the lanthanum palladium oxide LaPdO3 in R-3 was studied in r²SCAN (remark: the magnetic order is undecided), where its maximum atomic magnetic moment μ_max equals 0.63 μ_B, its J_s equals 0.16 T, its abs(P(E_F)) equals 100 % and its energy of the lowest non-ferromagnetic order relative to the ferromagnetic state equals 1 meV per magnetic atom. Within r²SCAN, MgV4O5 in C2/m is found to have a maximum atomic magnetic moment μ_max of 2.09 μ_B, a J_s of 0.00 T and an energy of the lowest non-ferromagnetic order relative to the ferromagnetic state of -399 meV per magnetic atom.